monoclinic Ru2AgKO8 in C2/m, #12 by r2SCAN => magnetic moment 0.17 μB/atom
Mn3Fe4V6O24 in P-1 by r²SCAN+U => magnetic moment 0.00 μB/atom
monoclinic Na2MnAsO7C in P21/m, #11 by r²SCAN+U => magnetic moment 0.33 μB/atom
Ce6CdSi2S14 in P3 by r2SCAN => magnetic moment 0.26 μB/atom
trigonal Tc2FeSr3O9 in P-3m1, #164 by r²SCAN+U => magnetic moment 0.00 μB/atom
CoIrZnGe in F-43m by r2SCAN => magnetic moment 0.00 μB/atom
tetragonal CuIrZr4 in P4/mmm, #123 by r2SCAN => magnetic moment 0.01 μB/atom
orthorhombic Ni10NbY in Pmmm, #47 by r2SCAN => magnetic moment 0.27 μB/atom
tetragonal Au3Pd4Fe in P4/mmm, #123 by r2SCAN => magnetic moment 0.50 μB/atom
triclinic C36H34CoN2O6 in P-1, #2 by r²SCAN+rVV10 => magnetic moment 0.04 μB/atom
tetragonal Ti2Sc2CSb2 in I4/mmm, #139 by r2SCAN => magnetic moment 0.00 μB/atom
GdRhBr6 in C2 by r²SCAN+rVV10 => magnetic moment 0.88 μB/atom
trigonal MnCsIO6 in P312, #149 by r2SCAN => magnetic moment 0.00 μB/atom
triclinic C8H18MnN16O6 in P-1, #2 by r²SCAN+rVV10 => magnetic moment 0.10 μB/atom
tetragonal Co5FeSc2B2 in P4/mbm, #127 by r2SCAN => magnetic moment 0.49 μB/atom
tetragonal GaTiCo2 in P4/mmm, #123 by r2SCAN => magnetic moment 0.25 μB/atom [experiment: GaTiCo2 (Fm-3m): saturation moment per atom 0.188 μB (at 4.2 or 5 K)]
Fe6Ga2C in P4/mmm by r2SCAN => magnetic moment 0.61 μB/atom
monoclinic Rh3CuCa2O8 in Cm, #8 by r2SCAN => magnetic moment 0.00 μB/atom
trigonal Bi2EuO6 in P-31m, #162 by r2SCAN => magnetic moment 0.00 μB/atom
trigonal CoAs2O6 in P-31m, #162 by r²SCAN+U => magnetic moment 0.00 μB/atom
monoclinic Fe2Sc2Si2C in C2/m, #12 by r2SCAN => magnetic moment 0.00 μB/atom
monoclinic Ce4N2Se3 in C2/c, #15 by r2SCAN => magnetic moment 0.44 μB/atom
monoclinic CoSc2GeSi in C2/m, #12 by r2SCAN => magnetic moment 0.00 μB/atom
triclinic Sr2ZnNi2P4O16 in P1, #1 by r²SCAN+U => magnetic moment 0.08 μB/atom